SnTiS4 in P-3m1, In substituting for Ti, 1 in 4 by WC (remark: doubtful) → calculated widest gap near the Fermi level 0.275 eV
TlGaSeTe in R3m, Bi substituting for Te, 1 in 7 by r²SCAN+D3(BJ) → calculated widest gap near the Fermi level 0.261 eV, calculated gap between filled and empty levels 0.000 eV